First-principles data

According to r2SCAN+rVV10, a surface Si atom (bonded to 2 Si and 3 Ti, and to F of the adsorbate; 0.1 Å below the adsorbate-free surface's top heavy atom) beside reacted WF6 (split into F4W (on Si and Ti), F (on Si and Ti) and F (on Ti)) on pristine (001) facet of C54-type TiSi$_{2}$ (areal coverage of 0.64 per square nanometer) (remark: the thin slab distorts; the surface is metastable, as it has a lower form; other products may be lower) has a Si-Si bond length (min) of 2.42 Å, a length of the longest silicon–silicon bond of 2.51 Å, a length of the shortest silicon–titanium bond of 2.53 Å, a Si-Ti bond length (max) of 2.77 Å and a d(Si–F_ads) of 1.72 Å.

At the r2SCAN+rVV10 level, a surface Si atom (bonded to 3 Si, and to Ir of the adsorbate; 0.2 Å above the adsorbate-free surface's top heavy atom) beside the adsorbed product of the step Si-H* + Ir(acac)3 → Si-Ir(acac)2* + Hacac on Si(100)-(2×1), with one H on each dimer atom (coverage 0.85 per nm²) (remark: the product may have lower forms) shows a Si-Si bond length (min) of 2.40 Å, a length of the longest silicon–silicon bond of 2.44 Å and a d(Si–Ir_ads) of 2.31 Å.